Simulation summary

CH2CCHCCH adsorbed on Ir(100) | RPBE//rev-vdW-DF2 (remark: the same calculation in rev-vdW-DF2 missed its lab check) | adsorption energy E_ads (negative = bound): -4.24 eV | formation energy ΔEf with respect to gaseous CH4 and H2: 5.41 eV
Co(iPr-amd)2 adsorbed on Co/Si-terminated CoSi(100) precovered with 2.6 CH3 per nm², 1.56 nm² cell, iPr-amd: N,N'-diisopropylacetamidinate | r²SCAN+rVV10//rev-vdW-DF2 (remark: the same calculation in rev-vdW-DF2 missed its lab check on clean surfaces; a bond is so stretched that an adsorbate may be little more than its pieces; the energy of spin polarization is rev-vdW-DF2's; the slab's lower magnetic state isn't used; may be bound too weakly, as this method favours another spin) | adsorption energy E_ads (negative = bound): -2.76 eV
O3 on clean diamond(100) with an (2×1) reconstruction of unbuckled dimers, non-dissociative adsorption, θ = 0.99 nm⁻² | RPBE-D3//r²SCAN+rVV10 (remark: the same calculation in r2SCAN+rVV10 missed its lab check) | adsorption energy (negative if bound): -4.27 eV
atomic Cl adsorbed on Si-terminated IrSi(011) (axes b < a < c) precovered with 10.2 P per nm², 1.57 nm² cell | RPBE//rev-vdW-DF2 (remark: the same calculation in rev-vdW-DF2 missed its lab check on clean surfaces; the surface itself rearranges; the layer rearranges into a higher form than its reference, and a lower one may exist; an adsorbed state may be short-lived) | adsorption energy E_ads (negative = bound): -2.18 eV | coverage-induced change in adsorption energy from the clean surface (positive if weaker): 1.11 eV
C2H6* on bixbyite In2O3(111) fluorinated with 3.4 bridging F per nm², non-dissociative adsorption, θ = 0.56 nm⁻² | r²SCAN+rVV10 (remark: not checked against measurements) | adsorption energy (negative if bound): -0.45 eV
AlH(N(CH3)2)2 adsorbed on Al-terminated NiAl(100) | optB88-vdW//rev-vdW-DF2 (remark: the same calculation in rev-vdW-DF2 missed its lab check) | adsorption energy E_ads (negative = bound): -3.53 eV | formation energy taking Al(s), CH4(g), NH3(g) and H2(g) as the reference states: -0.16 eV
CH3 adsorbed on Al/Co-terminated CoAl(110) precovered with 7.7 CH3 per nm², slab cell with a surface area of 0.91 nm² | optB88-vdW//rev-vdW-DF2 (remark: the same calculation in rev-vdW-DF2 missed its lab check on clean surfaces; the program warned about an electronic state) | adsorption energy E_ads (negative = bound): -1.28 eV | coverage-induced change in adsorption energy from the clean surface (positive if weaker): 0.89 eV
Pt(MeCp)Me3 adsorbed on bare monoclinic HfO2(001), non-dissociative adsorption, θ = 0.95 nm⁻² | r²SCAN+rVV10 (remark: not checked against measurements; partly dissociated, with a bond stretched by over 18%; the surface is metastable, as it has a lower form; a bond of the surface opens) | adsorption energy (negative if bound): -2.64 eV
SiHCl3 adsorbed on Si-terminated C54-TiSi2(111) precovered with 3.9 (Cp) per nm², 1.82 nm² cell | r²SCAN+rVV10//rev-vdW-DF2 (remark: the same calculation in rev-vdW-DF2 missed its lab check on clean surfaces; the layer has a lower arrangement that the search missed) | adsorption energy E_ads (negative = bound): -0.40 eV
ethanethiol on the clean Re(0001) surface, non-dissociative adsorption, θ = 0.95 nm⁻² | vdW-DF2 (remark: the same calculation in r2SCAN+rVV10 missed its lab check; at best metastable, as a reacted form is lower in r2SCAN+rVV10) | adsorption energy (negative if bound): -0.81 eV
H2O adsorbed on Ru(0001) precovered with 1.3 cod per nm², 1.59 nm² cell, cod: 1,5-cyclooctadiene | optB88-vdW//rev-vdW-DF2 (remark: the same calculation in rev-vdW-DF2 missed its lab check on clean surfaces) | adsorption energy E_ads (negative = bound): -0.51 eV
Cu(hfac)(vtms) adsorbed on Al-terminated θ-CuAl2(001) precovered with 1.6 CH3CH(CH2)CH3 per nm², 1.83 nm² cell, hfac: hexafluoroacetylacetonate, vtms: vinyltrimethylsilane, SiC5H12 | optB88-vdW//rev-vdW-DF2 (remark: the same calculation in rev-vdW-DF2 missed its lab check on clean surfaces; the layer has a lower arrangement that the search missed) | adsorption energy E_ads (negative = bound): -4.09 eV
Ta(NtBu)(NEt2)3 adsorbed on bare hexagonal La2O3(0001), coverage 0.62 per nm², intact | RPBE-D3//r²SCAN+rVV10 (remark: not checked against measurements) | adsorption energy (negative if bound): -1.12 eV
MoBr4 adsorbed on Mo(110) with an Si precoverage of 10.7 nm⁻², slab cell with a surface area of 1.12 nm² | r²SCAN+rVV10//rev-vdW-DF2 (remark: the same calculation in rev-vdW-DF2 missed its lab check on clean surfaces) | adsorption energy E_ads (negative = bound): -2.58 eV
AlCpCl2 adsorbed on Al-terminated Ni2Al3(10-11) | optB88-vdW//rev-vdW-DF2 (remark: the same calculation in rev-vdW-DF2 missed its lab check) | adsorption energy E_ads (negative = bound): -2.59 eV | formation energy taking Al(s), CH4(g), HCl(g) and H2(g) as the reference states: 0.83 eV
adsorbed SiH2I2 on Me-amd-precovered (1.9 nm⁻²) Ni/Si-terminated NiSi(111), 1.54 nm² cell, Me-amd: N,N'-dimethylacetamidinate | r²SCAN+rVV10//rev-vdW-DF2 (remark: the same calculation in rev-vdW-DF2 missed its lab check on clean surfaces; a pose with a barely broken bond is lower; an adsorbed state may be short-lived; it may split as it lands; the search may have missed a lower arrangement of the layer) | adsorption energy E_ads (negative = bound): -0.65 eV
O3 adsorbed on GaN(0001) with 3/4 of the surface Ga atoms capped by H, non-dissociative adsorption, θ = 0.95 nm⁻² | RPBE-D3//r²SCAN+rVV10 (remark: not checked against measurements; the gap nearly closes, so it's sensitive to the cell and method; the slab has an unscreened polarization field; at best metastable, as a reacted form is lower in r2SCAN+rVV10; a bond of the surface opens) | adsorption energy (negative if bound): -1.11 eV
Ti(CH3)Cl3 on C2H5-covered, Al-terminated Al3Ti(110) (C2H5 coverage 5.7 nm⁻²), slab cell with a surface area of 1.4 nm² | rev-vdW-DF2 (remark: this method missed its lab check on clean surfaces; an adsorbed state may be short-lived) | adsorption energy E_ads (negative = bound): -0.37 eV
adsorbed NbBr5 on Si-terminated NbSi2(10-12) carrying 7.8 pre-adsorbed Cl per nm², slab cell with a surface area of 1.53 nm² | RPBE//rev-vdW-DF2 (remark: the same calculation in rev-vdW-DF2 missed its lab check on clean surfaces; the surface itself rearranges; an adsorbed state may be short-lived; the layer has a lower arrangement that the search missed) | adsorption energy E_ads (negative = bound): 0.32 eV
Hf(NMe2)4 adsorbed on Ge(100)-(2×1), with one SH and one H on each dimer, and every SH on the same side of the row, coverage 0.78 per nm², intact | rev-vdW-DF2//r²SCAN+rVV10 (remark: not checked against measurements; at best metastable, as a reacted form is lower in r2SCAN+rVV10) | adsorption energy (negative if bound): -0.66 eV
SiH3(NMe2) adsorbed on fluorinated bixbyite Y2O3(111), with 9.3 F per nm², non-dissociative adsorption, θ = 0.52 nm⁻² | HSE06-D3//r²SCAN+rVV10 (remark: not checked against measurements; one of several forms of this termination) | adsorption energy (negative if bound): -1.25 eV
aniline adsorbed on α-cristobalite SiO2(101) with 4.9 OCH3 per nm², non-dissociative adsorption, θ = 0.61 nm⁻² | RPBE-D3//r²SCAN+rVV10 (remark: not checked against measurements; at best metastable, as a reacted form is lower in r2SCAN+rVV10) | adsorption energy (negative if bound): -0.62 eV
CF4 on clean β-Si3N4(0001), non-dissociative adsorption, θ = 0.67 nm⁻² | r²SCAN+rVV10 (remark: not checked against measurements; the surface is metastable, as it has a lower form; at best metastable, as a reacted form is lower in r2SCAN+rVV10) | adsorption energy (negative if bound): -0.42 eV
CF4 adsorbed on fluorinated anatase TiO2(101), with 5.2 terminal F and 5.2 bridging F per nm², non-dissociative adsorption, θ = 0.86 nm⁻² | RPBE-D3//r²SCAN+rVV10 (remark: not checked against measurements) | adsorption energy (negative if bound): -0.12 eV